Simulation summary

Formula, Symmetry, System, Functional, Energy of formation [eV]
monoclinic Mg₂Cd₃Zn₃O₈, #6, "neutral Zn_{Mg} (site 1 of 2), 32-atom cell, μi = μi(pure element)", PBEsol, 2.40